[TASK on r2SCAN geometries] SiGe (space group F-43m) doped with Ga to 1.5×10²¹ cm⁻³ (6.25% substitution of Si), ordered alloy, neutral dopants in a periodic supercell, undoped r2SCAN lattice parameters, without SOC (remark: not checked against measurements): p/N_A = 1
[TASK on r2SCAN geometries] heavily doped Ge (Fd-3m) with B substituting for 0.463% of the host atoms (2.0×10²⁰ cm⁻³), periodic neutral impurities, r2SCAN lattice of the undoped host, spin-orbit coupling neglected, conduction band minimum taken at the L point (remark: not checked against measurements): p/N_A = 1
[LAK on r2SCAN+rVV10 geometries] V-substituted 2H-MoSe₂ (P63/mmc, 3.12% of Mo replaced, N_V = 5.0×10²⁰ cm⁻³), non-SOC calculation, bulk layered phase, ordered array of charge-neutral dopants, undoped lattice constants from r2SCAN+rVV10 (remark: not checked against measurements): p/N_A = 1
[r2SCAN] bulk InAs (F-43m) in which 1.56% of the indium sites are occupied by magnesium (impurity density 2.8×10²⁰ cm⁻³), non-SOC calculation, ordered array of charge-neutral dopants, undoped r2SCAN+rVV10 cell parameters (remark: not checked against measurements): p/N_A = 1
[r2SCAN] bulk InP (F-43m) in which 1.56% of the indium sites are occupied by magnesium (impurity density 3.1×10²⁰ cm⁻³), non-SOC calculation, ordered array of charge-neutral dopants, undoped r2SCAN+rVV10 cell parameters (remark: not checked against measurements): p/N_A = 1
[HSE06 on r2SCAN geometries] Si₃Ge:Ga (P-4m2, 4.17% of Si sites, [Ga] = 1.5×10²¹ cm⁻³), ordered alloy, periodic array of neutral dopants, site beside 2 Si and 2 Ge, at the undoped r2SCAN lattice, site symmetry mm2, no spin-orbit coupling (remark: not checked against measurements; another form is close in energy, and other methods may prefer it): p/N_A = 1
[LAK on r2SCAN geometries] SiGe (F-43m) with Al on 6.25% of the Si sites (1.5×10²¹ cm⁻³), ordered alloy, periodic array of neutral dopants, at the undoped r2SCAN lattice, no spin-orbit coupling (remark: not checked against measurements): p/N_A = 1
[TASK on r2SCAN geometries] heavily doped Si (Fd-3m) with Tl substituting for 1.56% of the host atoms (7.7×10²⁰ cm⁻³), neutral dopants arranged periodically, fixed undoped r2SCAN cell, without spin-orbit interaction (remark: not checked against measurements): p/N_A = 1